Calculated properties

Ge (Fd-3m) with S on 0.781% of the Ge sites (3.4×10²⁰ cm⁻³), periodic array of neutral dopants, at the undoped r2SCAN lattice, no spin-orbit coupling, conduction band edge taken at L | LAK on r2SCAN geometries (remark: not checked against measurements; its carriers are neither clearly free nor bound) | energy of the conduction valley at Γ relative to the band edge (undoped host) 0.032 eV | change on doping in the energy of the conduction valley at Γ relative to the band edge 0.016 eV | energy of the conduction valley at 0.81 of the way from Γ to X relative to the band edge (undoped host) 0.300 eV | change on doping in the energy of the conduction valley at 0.81 of the way from Γ to X relative to the band edge 0.032 eV
Si-doped GaAlAs$_2$ (P-4m2, 1.56% of As sites substituted, 3.4×10²⁰ cm⁻³), ordered-alloy model without spin-orbit coupling, periodic arrangement of neutral dopant atoms, undoped bulk r2SCAN cell dimensions | TASK on r2SCAN geometries (remark: not checked against measurements) | energy of the conduction valley at Γ relative to the band edge (undoped host) 0.161 eV | change on doping in the energy of the conduction valley at Γ relative to the band edge 0.004 eV | energy of the conduction valley at 0.94 of the way from Γ to M relative to the band edge (undoped host) 0.354 eV | change on doping in the energy of the conduction valley at 0.94 of the way from Γ to M relative to the band edge -0.013 eV